DFT results

- GaOs(210) [Pm-3m]: r2SCAN surface energy per unit area 2.0 J m-2
- Ir7Pt [Fm-3m]: r2SCAN+rVV10, from the optical spectrum plasma frequency ωp of the free electrons 9.36 eV
- Sr3Nb4O12 [Im-3m]: r2SCAN reflectivity difference ΔR between polarisations at λ = 633 nm 0 points, CIELAB a* − b* 29.5
- GaTa6C4 [Cmcm]: r2SCAN formation energy from the elements -0.6 eV per atom
- ScRbO2 [R-3m]: Boltzmann equation in r2SCAN off-diagonal share of the lattice thermal conductivity at 300 K from r2SCAN Boltzmann transport 2.22 %, ratio of maximum to minimum directional lattice thermal conductivity at 300 K from the Boltzmann transport equation with the r2SCAN functional 1.62, r2SCAN BTE phonon thermal conductivity κph in the direction of poorest heat conduction at 300 K 6.07 W m-1 K-1, r2SCAN BTE mode-averaged phonon linewidth normalized by frequency at 300 K 2.53 %, orientationally averaged κ_lat at 300 K from r2SCAN 8.58 W m-1 K-1
- Ti2C [R-3m]: r2SCAN calculated band gap Eg 0.0 eV
- orthorhombic SiAs2 [Pbam]: HSE06 calculated band gap Eg 1.5 eV
- Ta4SiB [P4/mcc]: the bands' velocities (r2SCAN, with PBEsol's spin-orbit correction) unscreened plasma frequency ωp from the r²SCAN functional 3.50 eV
- ordered Sc2Se0.5S2.5 [C2/m]: HSE06 calculated band gap Eg 1.0 eV
- MnBr2 [P-3m1]: r2SCAN+U+rVV10, at 300 K with vibrations vibrationally corrected r²SCAN+U equilibrium volume at 300 K 27.45 Å³/atom
- CrMn3Se6(11-20) [R-3]: r2SCAN surface energy per unit area 0.5 J m-2
- fluorite-type NiSi2: isotropic Eliashberg theory in r2SCAN Tc (isotropic Migdal–Eliashberg) 0.0 K
- HgCu2GeSeS3 [Cm], temperature: 300, mass of: Hg, mass: 65.4: Boltzmann equation in r2SCAN, with Hg's mass set to 65.4 κl,avg (300 K, BTE, r2SCAN, mass of one element modified) 2.50 W m-1 K-1, lattice thermal conductivity along the most conductive direction at 300 K (BTE, r2SCAN, atomic mass of one element changed) 2.92 W m-1 K-1, lattice thermal conductivity along the least conductive direction at 300 K (BTE, r2SCAN, one element's atomic mass modified) 1.83 W m-1 K-1, lattice thermal conductivity anisotropy κ_max/κ_min at 300 K with one element's mass changed (BTE, r2SCAN) 1.60, isotopically pure average lattice thermal conductivity at 300 K (r2SCAN, BTE, one element's mass changed) 2.51 W m-1 K-1, r²SCAN BTE mode-averaged phonon linewidth normalized by frequency at 300 K with mass substitution on one element 3.92 %
- ZnS2C2N2 [C2/m]: time-dependent r2SCAN TDDFT principal electron energy-loss peak position 19.9 eV
- Mg4TeSe2S [Pmn21]: r2SCAN average volume per atom 27 Å³/atom
- NbLa2KO6 [C2/m]: r2SCAN net spin moment 0.0 μ_B/atom